Computed values

intermetallic TiCo (Pm-3m), vanadium at the cobalt position, 1 out of 16 by GGA-PBEsol (remark: doubtful) → cell spin magnetic moment 8.946 Bohr magnetons